crystal	space group	system	theory	remark	result
Sr	Fm-3m	(001) surface, 18.0 Å film	RPBE	doubtful: it includes the strain energy of another functional's geometry	surface energy 0.29 J/m2
L12 Fe3Ga	Pm-3m	(111) surface, 8.3 Å film	DFT-PBEsol	-	density of states within about 0.2 eV of the Fermi level 0.987 states/eV per atom; spin polarisation near the Fermi level -24.63 %; largest spin moment on one atom 2.384 μB
η-TiNi<sub>3</sub>	P6<sub>3</sub>/mmc	-	r²SCAN+rVV10	-	density of states within about 0.4 eV of the Fermi level 0.297 states/eV per atom
ordered GaSe<sub>0.5</sub>S<sub>0.5</sub>	-	neutral Se-on-S antisite in a sheet, 48-site supercell, all Δμ = 0 relative to the elemental phases	DFT-PBE	-	formation energy 0.10 eV